HISS gives Pt2SSe2Te in Cm a density of electronic states g(E) within roughly 0.4 eV on either side of the Fermi level of 0.100 states/eV per atom.
r2SCAN meta-GGA gives a neutral titanium-on-hafnium antisite in HfTiAl₂ in No. 123 (32-atom cell) a density of electronic states g(E) within roughly 0.4 eV on either side of the Fermi level of 0.744 states/eV per atom.